Simulation summary

Q: What does r2SCAN+SOC give for neutral Vac_Ti in LaTi2Rh2 [No. 139] (25-atom supercell, referenced to the pure elements) (remark: doubtful: it includes the strain energy of another functional's geometry)?
A: The E_form is 2.32 eV.

Task: estimate the DFT-r2SCAN result for neutral Cr_i in CsMnCrF6 [No. 149] (periodic cell with 27 atoms).
Answer: largest displacement magnitude among host-lattice atoms 1.470 Å